DFT results

CuNiO$_2$ (space group C2/m, monoclinic), spins parallel by GGA-PBEsol => net moment 0.25 μB per atom